Computed values

Task: estimate the ωB97X-D3(BJ) result for gaseous WCl5(OMe2)⁺ (singlet, cation of: pentachloro(dimethyl ether)tungsten).
Answer: zero-point energy 2.475 eV

Q: What does DFT (r2SCAN) give for a Zn atom (bonded to 4 O; to 3 O without the defect; 3.13 Å from the defect) at an O vacancy holding two H (charge 0; as two H on metals; the missing O was bonded to 3 In and 1 Zn; nearest metals In at 2.0 Å, In at 2.2 Å, In at 2.3 Å, Zn at 3.1 Å and Ga at 3.6 Å) in amorphous InGaZnO_x (In/Ga/Zn molar ratio 2/1/1) (remark: not checked against measurements; a learned potential made the glass; with the core hole its sign may differ)?
A: The initial-state Zn 1s binding-energy shift (relative to its element's mean in the defect-free film) is 0.44 eV and the initial-state Zn 1s binding-energy shift (relative to the same atom without the defect) is -0.41 eV.

Task: estimate the hybrid DFT (HSE06) result for Ca-substituted wurtzite GaN, 12.5% on cation sites, with 4.17% of N sites vacant to compensate (zero external stress, random alloy modelled by one Ga42Ca6N46 SQS, no domain walls) (remark: not checked against measurements).
Answer: piezoelectric constant e33 1.41 C/m², piezoelectric constant e31 -0.65 C/m², piezoelectric constant e15 -0.35 C/m² and piezoelectric constant e31,f of a clamped film -1.14 C/m²

Task: estimate the LAK on r2SCAN geometries result for an O atom (bonded to 4 In; 2.73 Å from the defect) at an O vacancy holding two H (charge 0; as two H on metals; the missing O was bonded to 4 In; nearest metals In at 2.0 Å, In at 2.2 Å, In at 2.3 Å, In at 2.6 Å and In at 3.7 Å) in glassy In2O3 (remark: such values missed their lab check; a learned potential made the glass).
Answer: quadrupole coupling C_Q of ¹⁷O 2.97 MHz